Simulation summary

half-Heusler TiNiSb(110), 8.3-Å-thick slab
functional: MACE-MPA-0 (machine-learned potential)
surface energy: 1.29 J/m²